DFT results

gas-phase EI fragmentation pathway GeH$_{2}$Cl$_{2}$ + e⁻ → GeHCl$_{2}$ + H⁺ + 2e⁻ | r2SCAN-D4//ωB97X-D3(BJ) (remark: not checked against measurements) | thermodynamic energy threshold E$_{thr}$ at 0 K: 16.86 eV
HfF$_{4}$⁺ + NH$_{3}$ + 2e⁻ channel in electron ionization of gas-phase HfF$_{4}$(NH$_{3}$) | r2SCAN-D4//ωB97X-D3(BJ) (remark: not checked against measurements) | thermodynamic energy threshold E$_{thr}$ at 0 K: 14.73 eV
the gas-phase dissociative ionization e⁻ + B(O)Me → BO + CH3⁺ + 2 e⁻ | PBE0-D3(BJ)//ωB97X-D3(BJ) (remark: not checked against measurements) | thermodynamic energy threshold E$_{thr}$ at 0 K: 14.85 eV
the gas-phase dissociative electron attachment e⁻ + IrS → Ir + S⁻ | ωB97M-V//ωB97X-D3(BJ) (remark: not checked against measurements; includes a large, rough spin-orbit shift) | thermodynamic energy threshold E$_{thr}$ at 0 K: 1.93 eV
gas-phase EI fragmentation pathway GeHI + e⁻ → GeI + H⁺ + 2e⁻ | r2SCAN-D4//ωB97X-D3(BJ) (remark: not checked against measurements) | thermodynamic energy threshold E$_{thr}$ at 0 K: 16.27 eV
electron-attachment-induced OH loss from gas-phase InCl$_{2}$(OH) giving InCl$_{2}$⁻ | B2GP-PLYP-D3(BJ)//ωB97X-D3(BJ) (remark: not checked against measurements) | thermodynamic energy threshold E$_{thr}$ at 0 K: 0.09 eV
gas-phase ion-pair formation e⁻ + MeCN → CN⁻ + CH3⁺ + e⁻, parent molecule: acetonitrile | PBE0-D3(BJ)//ωB97X-D3(BJ) (remark: not checked against measurements) | thermodynamic energy threshold E$_{thr}$ at 0 K: 11.51 eV
gas-phase ion-pair formation e⁻ + CuCp(py) → CuCp⁻ + pyridine⁺ + e⁻, py: pyridine | PBE0-D3(BJ)//ωB97X-D3(BJ) (remark: not checked against measurements; a structure keeps a stray imaginary mode) | thermodynamic energy threshold E$_{thr}$ at 0 K: 9.71 eV